1. amorphous SiO2 with 4.1 Si-CH3 groups/nm², C atom (in a molecule with no bond to the surface; bonded to 2 H, C and Si) of intact adsorbed (3-aminopropyl)triethoxysilane, surface coverage 0.69 nm⁻²: PBEsol ΔSCF on r2SCAN+rVV10 geometries (remark: its lab check passed, but had no case like this; one small patch, and a learned potential made the glass) C 1s core-electron binding energy (CEBE) from the adsorbate-free substrate's vacuum level on a scale anchored to one measured line 288.87 eV